When CO on clean Si0.5Ge0.5(100), p(2×2) reconstruction with asymmetric (buckled) dimers (coverage 0.82 per nm², intact) is calculated with r2SCAN+rVV10 (remark: this method missed its lab check; one random arrangement of the alloy), the electronic adsorption energy ΔE_ads, exothermic negative is -1.13 eV.

When the reaction Al(CH3CH(CH2)CH3)3(g) + Ir(acac)(CO)2(g) → IrAl(s) + CH3C(O)CHCCH2(g) + 2 CH3C(CH2)CH3(g) + CH3CCH(g) + 3 CO(g) + 4 H2(g) (acac: acetylacetonate) is calculated with rev-vdW-DF2 (remark: this method missed its lab check, putting depositions too far uphill), the reaction energy (electronic) is 7.56 eV, the free energy change of the reaction at 200 °C, 1 bar of each gas is 0.01 eV, the free energy change of the reaction at 300 °C, 1 bar of each gas is -1.30 eV and the free energy change of the reaction at 400 °C, 1 bar of each gas is -2.62 eV.

When a free-standing (101) slab of polar orthorhombic (Pca21) Hf0.5Zr0.5O2 with 8 cation layers (polar axis c, Hf and Zr in alternate planes, with 1 × (OH⁻ added on the positive face and H⁺ added on the negative face) per 37 Å² cell) is calculated with r2SCAN+rVV10 (remark: not checked against measurements), the mean d(M–O_2c) at the P⁺ surface is 2.02 Å, the average Bader charge on O atoms bonded to 2 cations at the positively polarized surface is -1.28 e, the mean d(M–O_3c) at the P⁺ surface is 2.17 Å, the average Bader charge on O atoms bonded to 3 cations at the positively polarized surface is -1.33 e, the average M–(μ_2-OH) bond length at the P+ surface is 2.22 Å and the ⟨q_Bader⟩ for OH coordinated by 2 cations on the positive polar face is -0.70 e.

When the reaction HfI4 → HfI3* + I* on hydroxylated ZrO2(-111) in the monoclinic phase, with 4.5 bridging OH/nm² (1.33 nm² cell) is calculated with r2SCAN+rVV10 (remark: this method missed its lab check on barriers; includes a rearrangement of the surface), the activation barrier from the adsorbed state is 0.47 eV.

When one Cl2 molecule in amorphous SiO2 (densified) (at one cell's bottleneck, in a ring of 10 Si and 10 O atoms, centred 2.14 Å from the nearest atom of the undisturbed glass, closest contact Cl to O 2.39 Å) is calculated with r2SCAN on r2SCAN+rVV10 geometries (remark: not checked against measurements; the glass is a bond-switching model; for the intact gas, which may also react with the glass), the gas permeation barrier, taken as the maximum insertion energy along the easiest path through the glass with respect to the free gas is 3.31 eV and the diffusion barrier (highest point on the lowest-barrier path through the glass, relative to the lowest-energy site) is 3.02 eV.

We ran scalar-relativistic MP2 on the P + Pd system (two neutral atoms in free space) (lowest electronic state found, relative to the separate atoms) (remark: not checked against measurements) and found that its V(r = 1.2 Å) is 35.89 eV, its V(r = 1.3 Å) is 21.26 eV, its V(r = 1.4 Å) is 12.08 eV, its V(r = 1.5 Å) is 6.083 eV, its V(r = 1.6 Å) is 2.284 eV and its V(r = 1.8 Å) is -1.289 eV.

When a Si dangling bond (backed by three Si, a centre of the Pb family) near the interface of SiO2 on Si(001), model 4 (1.3 Å into the Si from interface 1) is calculated with r2SCAN (remark: one site in one model; shallow levels aren't counted), the stable defect charge at EF − EV = 0, with EV that of Si is 0.00 e and the equilibrium defect charge for the Fermi level at EC of Si is -1 e.

When the reaction AlMe2(OiPr) → AlMe(OiPr)* + Me* (AlMe2(OiPr) = isopropoxodimethylaluminium) at a full inhibitor layer of butanethiol (bound by BuSH → C4H9* + S* + ½ H2; 2.7 per nm²) on bare W(110) slab (1.48 nm² cell) is calculated with rev-vdW-DF2//r2SCAN+rVV10 (remark: not checked against measurements; from a constrained structure, not a true saddle; the inhibitors move aside, over an unknown barrier; the top may be a constrained point on the way into the layer), the transition-state energy referenced to the reactants at infinite separation is 0.01 eV and the change in transition-state energy on inhibition, inhibited minus uninhibited, most favourable site on each surface is 2.57 eV.

When the aqueous cleavage of the Y-O bond of Y(OH)F(H2O)-OY(OH)2(H2O) (a cluster model of Y2O3) by F⁻ (3 further explicit waters, etchant at 1 mol/L, a path on which the metal first binds the new group) is calculated with PBE0-D3(BJ)/SMD//B3LYP-D4 (remark: this method missed its lab check; the change with temperature is unreliable; the metal has fewer neighbors than in many solids, so may react far more easily than its film; the metal may hold too few waters; ωB97M-V's barriers on metals are below measured ones; forms with a further bridge, which can be much lower, were left out), the common logarithm of the transition-state theory (TST) rate per bond per second in 1 molar etchant at 80 °C is 7.5.

When WOCl4 adsorbed on Si(111), with one H on each top Si atom (coverage 0.87 per nm², intact) is calculated with rev-vdW-DF2//r2SCAN+rVV10 (remark: not checked against measurements; the gap nearly closes, so it's sensitive to the cell and method), the electronic adsorption energy ΔE_ads, exothermic negative is -0.47 eV.

We ran ωB97M-V//PBE0-D3(BJ) on the gas-phase reaction TiMe(OMe)3 → TiMe(OMe)2 + OMe (remark: not checked against measurements; unsure, as CCSD(T) disagrees) and found that its bond dissociation enthalpy at 298 K is 403.1 kJ mol⁻¹, its Gibbs free energy change of the reaction at 298 K and 1 bar is 346 kJ mol⁻¹, its Gibbs free energy change of the reaction at 500 K and 1 bar is 305 kJ mol⁻¹ and its Gibbs free energy change of the reaction at 700 K and 1 bar is 264 kJ mol⁻¹.

When In_Si at the (111) intrinsic stacking fault in cubic SiC [F-43m, #216] (charge -1) is calculated with r2SCAN (VASP), the Bader charge of In at the site nearest the fault plane is 1.2 e, the closest indium–carbon contact at the position nearest the plane of the fault is 2.125 Å, the In off-site displacement (site nearest the fault plane) is 0.01 Å, the Q_Bader(In), far from the fault is 1.2 e, the minimum In–C distance far from the fault plane is 2.122 Å and the In off-site displacement (far from the fault plane) is 0.00 Å.

When a shorted capacitor of wurtzite AlN (0001) between N-ended TiN(111) electrodes (8 cation planes thick, rock-salt TiN strained to fit the film, abrupt single-domain model) is calculated with PBEsol in Quantum ESPRESSO on r2SCAN+rVV10 geometries (remark: not checked against measurements; an electrode reconstructed; sensitive to the k-mesh), the out-of-plane internal field E_int in the film (positive if parallel to the polarization) is 2.1 MV/cm.

We ran transition-state theory on optB88-vdW//r2SCAN+rVV10 (no better than guessing on published processes) on the initial uptake of MoO2Cl2 with no inhibitor on bare CoSi2(111), ending in a Si-Co-Si trilayer versus amorphous HfO2 with 6.7 OH per nm² (precursor at 10 Pa) (remark: r2SCAN+rVV10 missed its lab check on sticking probabilities; first steps on ideal surfaces, not a film's selectivity; one patch of a glass that a learned potential made; the limits are for a further step that takes 1 s or no time; this approach missed its lab check on selectivity; uptake on CoSi2(111) may be too high) and found that its lower bound on log₁₀(r_CoSi2(111)/r_HfO2) at 550 °C is -4.4 and its upper bound of the log10 uptake-rate ratio of CoSi2(111) to HfO2 at 550 °C is 0.1.

We ran transition-state theory on r2SCAN+rVV10 on the reaction RuO4 → RuO3* + O* at a full inhibitor layer of butanethiol (bound by BuSH → C4H9S* + ½ H2; 5.6 per nm²), less one molecule per cell, on bare TiN(100) (1.78 nm² cell, gas at 10 Pa) (remark: not checked against measurements; from a constrained structure, not a true saddle; its electronic state is in doubt; the adsorbed precursor is ionized, so this holds only at about one per cell; the inhibitors move aside, over an unknown barrier; the reference layer relaxed to a lower form; the top may be a constrained point on the way into the layer; with estimated vibrations) and found that its Arrhenius activation energy of the surface reaction starting from the adsorbed state at 250 °C is 0.47 eV, its log10(A / s⁻¹) for the reaction from the adsorbed state at 250 °C is 12.1 and its decadic logarithm of the rate coefficient in s⁻¹ for reaction out of the adsorbed state at 250 °C is 7.6.

We ran r2SCAN-D4//ωB97X-D3(BJ) on the reaction Co(CO)3(g) + e⁻ → Co(CO)2⁺(g) + CO(g) + 2e⁻ (remark: not checked against measurements) and found that its 0 K thermochemical limit for the reaction is 9.08 eV.